Simulation summary

| Compound | Space group | System | Functional | Result |
|---|---|---|---|---|
| LaPd2GeSb | P4/nmm | (110) surface, 6.7 Å film | HSE12 | calculated band gap 0.0 eV |
| AlCo₂Ge | P4/mmm, No. 123 | neutral germanium monovacancy, calculated in a cell of 32 atoms | TM | density of states within about 0.4 eV of the Fermi level 0.487 states/eV per atom |
| Al₅CuCo₂Ru₂ | P4/mmm, No. 123 | (1 1 0) face, 8.4 Å thick film | HISS | density of states within about 0.2 eV of the Fermi level 0.299 states/eV per atom |
| C15 Cr₂Nb | Fd3̄m, No. 227 | substitutional sodium impurity at the chromium site, substitution level 1/16 | r2SCAN | substitution energy 4.3 eV |